* trigonal Tm2O2S(0001) covered by bcc Cr(111): r2SCAN+rVV10 shortest interatomic distance across the interface 2.00 angstrom, interfacial dipole 0.862 eV
* NaCl-type KH(100) on top of cubic BaSnO3(100): r2SCAN+rVV10 with HSE06 band edges E_v(KH) - E_v(BaSnO3) -0.342 eV, E_c(KH) - E_c(BaSnO3) 1.58 eV
* Al in the Cu matrix (T = 900 K): DFT (r2SCAN) free energy of grain boundary segregation -0.152 eV, solute segregation energy at the strongest trapping site -0.232 eV, solute relaxation volume 2.64 Å3
* C2/m CoGe(001) on Fd-3m C(110), fit 3: r2SCAN+rVV10 with HSE06 band edges (remark: this method failed a lab check: a barrier's change between two metals on one substrate) n-type barrier height 4.34 eV, p-type barrier height 0.969 eV
* trigonal SiO2(01-11) covered by hexagonal Ti(10-10): r2SCAN+rVV10 with HSE06 band edges (remark: this method failed a lab check: a barrier's change between two metals on one substrate) n-type barrier height 2.18 eV, p-type barrier height 5.68 eV [experiment: Ti on SiO2 (amorphous): Schottky barrier for electrons = 2.7 eV (film, metal-SiO2-Si(100) tunnel diodes, oxide 2-4 nm, mean value, C-V curves)]
* hexagonal Ru2B3(10-12) covered by rhombohedral Ni3S2(10-11): r2SCAN+rVV10 W_sep 2.39 J/m^2, shortest interatomic distance across the interface 1.95 angstrom, junction contact potential -0.217 eV
* hexagonal WN(10-10) covered by monoclinic NbSe3(001): r2SCAN+rVV10 shortest interatomic distance across the interface 2.96 angstrom
* P63/mmc Mg(10-11) on Im-3m Cr(110), fit 2: r2SCAN+rVV10 W_sep 2.67 J/m^2, shortest interatomic distance across the interface 2.64 angstrom, junction contact potential -0.909 eV
* TiSi2 on AlAs(110): r2SCAN with HSE06 band edges (remark: this method failed a lab check: a barrier's change between two contacts on one III–V crystal; this method failed a lab check: a barrier's change between two nitrides or other such compounds on Si or Ge) n-type barrier height 0.876 eV, p-type barrier height 1.12 eV
* K0.5Ag0.5SbO3/KTaO3 interface, pseudomorphic on KTaO3(001): a dielectric-dependent hybrid+SOC (remark: this method failed a lab check: barrier for electrons) E_c(KTaO3) - E_c(K0.5Ag0.5SbO3) 2.16 eV
* tetragonal TeO2(110) covered by cubic LaH2(111): r2SCAN+rVV10 shortest interatomic distance across the interface 2.31 angstrom, interfacial dipole -0.183 eV
* VNb2TaTe8 in R3m: r2SCAN+rVV10 (remark: the magnetic order is undecided) net magnetization 0.29 μ_B/atom
* orthorhombic Ag2SO4(111) covered by tetragonal ThOSe(001): r2SCAN+rVV10 W_sep 0.665 J/m^2, shortest interatomic distance across the interface 2.35 angstrom, interfacial dipole 0.607 eV
* Sb(0001)/LiCl(110): r2SCAN+rVV10 (remark: this method failed a lab check: a work of adhesion's change between two substrates) W_sep 0.230 J/m^2, min(W_sep, 2γ_metal) 0.232 J/m^2, wetting angle 103 deg
* hexagonal BeO(10-10) on top of high-temperature hexagonal BaAl2O4(10-10), coincidence cell 2: r2SCAN+rVV10 with HSE06 band edges E_v(BeO) - E_v(BaAl2O4) -0.264 eV, E_c(BeO) - E_c(BaAl2O4) 3.70 eV
* tetragonal CuInSe2(101) covered by rhombohedral MgPSe3(0001): r2SCAN+rVV10 W_sep 0.179 J/m^2, shortest interatomic distance across the interface 3.39 angstrom, interfacial dipole -0.0381 eV
* Rh(001) on BaO(001) (rock salt structure): r2SCAN+rVV10 with HSE06 band edges n-type barrier height 1.49 eV
* trigonal Te(10-10) on top of monoclinic As2S3(010): r2SCAN+rVV10 with HSE06 band edges E_v(Te) - E_v(As2S3) 1.62 eV, E_c(Te) - E_c(As2S3) -0.673 eV
* tetragonal LaOF(101) covered by face-centered cubic Al(110): r2SCAN+rVV10 with HSE06 band edges (remark: this method failed a lab check: a barrier's change between two metals on one substrate) n-type barrier height 2.40 eV, p-type barrier height 3.99 eV
* CoPb on amorphous Al2O3: r2SCAN with HSE06 band edges (remark: a learned potential made the glass; doubtful) p-type barrier height 4.19 eV
* cubic GaP(100) covered by B2 NdZn(100): r2SCAN+rVV10 (remark: this method failed a lab check: work of separation) W_sep 2.80 J/m^2
* In0.6875Ga0.3125As0.1875P0.8125/Al0.125Ga0.875As0.9375P0.0625 interface, pseudomorphic on GaAs(001): HSE06+SOC E_c(Al0.125Ga0.875As0.9375P0.0625) - E_c(In0.6875Ga0.3125As0.1875P0.8125) 0.200 eV, E_v(In0.6875Ga0.3125As0.1875P0.8125) - E_v(Al0.125Ga0.875As0.9375P0.0625) -0.148 eV, calculated band gap E_g of In0.6875Ga0.3125As0.1875P0.8125 1.44 eV, calculated band gap E_g of Al0.125Ga0.875As0.9375P0.0625 1.49 eV
* pyroxene-type BiGaO3(001) covered by tetragonal TaRu(111): r2SCAN+rVV10 with HSE06 band edges (remark: this method failed a lab check: a barrier's change between two metals on one substrate) n-type barrier height 0.804 eV, p-type barrier height 2.14 eV
* chalcopyrite-type CuPN2(110) covered by wurtzite-stannite Cu2MgSiS4(010): r2SCAN+rVV10 W_sep 0.762 J/m^2, shortest interatomic distance across the interface 1.95 angstrom, interfacial dipole -0.0529 eV
* tetragonal NbP(101) covered by orthorhombic WP2(010): r2SCAN+rVV10 W_sep 2.02 J/m^2, shortest interatomic distance across the interface 2.10 angstrom, junction contact potential 0.574 eV
* tetragonal MgF2(100) covered by tetragonal TeO2(101): r2SCAN+rVV10 W_sep 0.419 J/m^2, shortest interatomic distance across the interface 2.20 angstrom, interfacial dipole -1.04 eV
* orthorhombic ScAlO3(110) covered by hexagonal Ti(0001): r2SCAN+rVV10 with HSE06 band edges (remark: this method failed a lab check: a barrier's change between two metals on one substrate) n-type barrier height 2.18 eV, p-type barrier height 4.35 eV
* Pm-3m NdZn(110) on Pbcn MgNb2O6(010): r2SCAN+rVV10 shortest interatomic distance across the interface 2.34 angstrom, interfacial dipole -0.477 eV
* monoclinic HfS3(001) covered by cubic PbF2(110): r2SCAN+rVV10 W_sep 0.245 J/m^2, shortest interatomic distance across the interface 3.35 angstrom, interfacial dipole 0.0352 eV
* hexagonal AlN(0001)A covered by hexagonal Tb(0001): r2SCAN+rVV10 shortest interatomic distance across the interface 2.27 angstrom, interfacial dipole 0.283 eV
* B1 LaBi(100) covered by tetragonal MnAl(001): r2SCAN+rVV10 W_sep 1.39 J/m^2, shortest interatomic distance across the interface 2.73 angstrom, junction contact potential -0.141 eV
* CrSi2-type NbGe2(0001) covered by body-centered cubic Li(111): r2SCAN+rVV10 W_sep 2.11 J/m^2, shortest interatomic distance across the interface 2.48 angstrom, junction contact potential -1.39 eV